Simulation summary

Q: What does DFT (PBEsol) give for PdAu<sub>7</sub> (Fm-3m)?
A: The bulk elastic modulus is 181 GPa.

Q: What does PET-OMAD-S (machine-learned potential) give for TiAgIn (P6<sub>3</sub>/mmc)?
A: The bulk elastic modulus is 109 GPa.

Q: What does DFT (PBEsol) give for CsK<sub>3</sub>Na<sub>4</sub>Se<sub>2</sub>Te<sub>2</sub> (I4mm)?
A: The bulk elastic modulus is 19 GPa.

Task: estimate the SevenNet-l3i5 (machine-learned potential) result for GaNbO<sub>4</sub> (Pnc2).
Answer: bulk elastic modulus 170 GPa

Q: What does SevenNet-l3i5 (machine-learned potential) give for BaGaF<sub>5</sub> (C2/c)?
A: The bulk elastic modulus is 27 GPa.

Task: estimate the DFT (PBEsol) result for Ir2Pd2Co3NiSi4 (Fmm2).
Answer: bulk elastic modulus 242 GPa

Q: What does EAM (force field) give for W<sub>3</sub>Mo<sub>2</sub>Ni (Amm2)?
A: The bulk elastic modulus is 245 GPa.

Q: What does MACE-MPA-0 (machine-learned potential) give for Hf5Cr3Zn4N4 (Cm)?
A: The bulk elastic modulus is 114 GPa.

Task: estimate the MACE-MPA-0 (machine-learned potential) result for CoPSe (Pca2<sub>1</sub>).
Answer: bulk elastic modulus 148 GPa

Q: What does DFT (PBEsol) give for Rh4As4TeSe3 (R3)?
A: The bulk elastic modulus is 147 GPa.

Task: estimate the MACE-MPA-0+D3(BJ) (machine-learned potential) result for KHfO<sub>3</sub> (C2/m).
Answer: bulk elastic modulus 100 GPa

Q: What does DFT (r2SCAN) give for W<sub>3</sub>Pd (Pm-3n)?
A: The bulk elastic modulus is 297 GPa.